Calculated properties

When the W-Ag-Cu-Al compound W2Ag2CuAl3 in No. 99 is calculated with r2SCAN, the a is 3.800 Å and the cell parameter along the c axis is 8.392 Å. When Bi_Cu in stannite SnZnCu2Se4 (substituted fraction x = 1/10) is calculated with r2SCAN, the a is 5.788 Å, the cell parameter along the c axis is 11.53 Å, the mean dopant-site bond length (CN = 4) is 2.824 Å and the volume change per atom is 4.349 %.